LAK on r²SCAN geometries predicts that a Zn atom (bonded to 4 O; to 5 O without the defect; 2.45 Å from the defect) at an O vacancy (charge +2; the missing O was bonded to 1 In, 1 Ga and 2 Zn; nearest metals In at 2.3 Å, Zn at 2.4 Å, Zn at 2.5 Å, Ga at 2.8 Å and Zn at 3.4 Å) in low-density a-InGaZnO<sub>4</sub> (ρ = 5.24 g/cm³) (remark: such values missed their lab check; a learned potential made the glass) has a quadrupole coupling C_Q of ⁶⁷Zn of -22.6 MHz.
LAK on r²SCAN geometries predicts that a Zn atom (bonded to 4 O; 3.01 Å from the defect) at interstitial H (charge +1; as a hydroxyl; nearest metals Zn at 2.4 Å, Ga at 2.5 Å, Zn at 2.6 Å, Zn at 2.8 Å and Zn at 2.9 Å) in amorphous In-Ga-Zn oxide (In:Ga:Zn = 1:3:6) (remark: such values missed their lab check; a learned potential made the glass) has a quadrupole coupling C_Q of ⁶⁷Zn of 13.6 MHz.
r2SCAN predicts that a Zn atom (bonded to 3 O; to 4 O without the defect; 2.32 Å from the defect) at an O vacancy holding two H (charge +2; as one H on metal and a hydroxyl; the missing O was bonded to 4 Zn; nearest metals Zn at 2.0 Å, Zn at 2.3 Å, Zn at 2.3 Å, Zn at 2.3 Å and Zn at 3.5 Å) in a-In–Ga–Zn–O with cation ratio In:Ga:Zn = 1:1:4 (remark: such values missed their lab check; a learned potential made the glass) has a quadrupole coupling C_Q of ⁶⁷Zn of 55.6 MHz and a field-gradient asymmetry η of 0.24.
LAK on r²SCAN geometries gives a Zn atom (bonded to 4 O at 1.92 to 2.03 Å) in a-In–Ga–Zn–O with cation ratio In:Ga:Zn = 1:3:2 (pristine, quenched model 5) (remark: such values missed their lab check; a learned potential made the glass) a quadrupole coupling C_Q of ⁶⁷Zn of 15.5 MHz.
LAK on r²SCAN geometries predicts that a Zn atom (bonded to 4 O; to 5 O without the defect; 3.18 Å from the defect) at interstitial H (charge -1; as H on metal; nearest metals Zn at 1.6 Å, Zn at 1.9 Å, In at 2.7 Å, Zn at 2.9 Å and Zn at 2.9 Å) in amorphous In-Zn mixed oxide with a molar In-to-Zn ratio of 1:3 (remark: such values missed their lab check; a learned potential made the glass; usually not the lowest form at this charge; includes a lasting rearrangement of the glass) has a quadrupole coupling C_Q of ⁶⁷Zn of 18.3 MHz.
r²SCAN with semicore states predicts that a Zn atom (bonded to 4 O at 1.92 to 2.06 Å) in amorphous Ga-Zn mixed oxide with a molar Ga-to-Zn ratio of 1:5 (pristine, quenched model 1) (remark: such values missed their lab check; a learned potential made the glass) has a quadrupole coupling C_Q of ⁶⁷Zn of 25.2 MHz.